Simulation summary

| Formula | Method | Remark | Result |
|---|---|---|---|
| Im-3m W(100) on Fm-3m Cs2ZrCl6(100) | r²SCAN+rVV10 with HSE06 band edges | this method failed a lab check: a barrier's change between two metals on one substrate | n-SBH 0.760 eV; p-SBH 4.16 eV |
| cubic Nb3Ge(100)/orthorhombic InPO4(011) contact | r²SCAN+rVV10 with HSE06 band edges | this method failed a lab check: a barrier's change between two metals on one substrate | n-SBH 1.11 eV; p-SBH 3.41 eV |
| P4/nmm InBi(001) on Fm-3m YN(100) | r²SCAN+rVV10 with HSE06 band edges | this method failed a lab check: a barrier's change between two metals on one substrate | n-SBH 0.259 eV; p-SBH 0.806 eV |
| orthorhombic Cu2GeTe3(101)/InSe(0001) [P-6m2] contact | r²SCAN+rVV10 with HSE06 band edges | this method failed a lab check: a barrier's change between two metals on one substrate | n-SBH -0.299 eV; p-SBH 1.40 eV |
| Pb(111)/AlF3(01−12) (rhombohedral trifluoride structure) interface | r²SCAN+rVV10 with HSE06 band edges | - | n-SBH 1.42 eV |
| cubic Pd(110)/orthorhombic BiCuS2(100) contact, fit 2 | r²SCAN+rVV10 with HSE06 band edges | this method failed a lab check: a barrier's change between two metals on one substrate | n-SBH 0.591 eV; p-SBH 0.611 eV |
| cubic Mo(110)/orthorhombic CaNb2O6(010) contact | r²SCAN+rVV10 with HSE06 band edges | this method failed a lab check: a barrier's change between two metals on one substrate | n-SBH 1.03 eV; p-SBH 4.25 eV |
| cubic LaSb(100)/orthorhombic SrZnO2(101) contact | r²SCAN+rVV10 with HSE06 band edges | this method failed a lab check: a barrier's change between two metals on one substrate | n-SBH 0.668 eV; p-SBH 3.19 eV |
| cubic TiC(100)/cubic ZnTe(100) contact | r²SCAN+rVV10 with HSE06 band edges | this method failed a lab check: a barrier's change between two metals on one substrate | n-SBH 1.88 eV; p-SBH 0.154 eV |
| Fm-3m Al(111) on P21 HfZrO4(10-2) [ferroelectric hafnia (210)] | r²SCAN+rVV10 with HSE06 band edges | this method failed a lab check: a barrier's change between two metals on one substrate | n-SBH 1.42 eV; p-SBH 4.30 eV |
| cubic MgCu2(111)/orthorhombic Sr2In2O5(100) contact | r²SCAN+rVV10 with HSE06 band edges | this method failed a lab check: a barrier's change between two metals on one substrate | n-SBH 0.206 eV; p-SBH 2.09 eV |
| TaN(10-11) [P-62m]/monoclinic ZrSe3(001) contact | r²SCAN+rVV10 with HSE06 band edges | this method failed a lab check: a barrier's change between two metals on one substrate | n-SBH 0.163 eV; p-SBH 0.783 eV |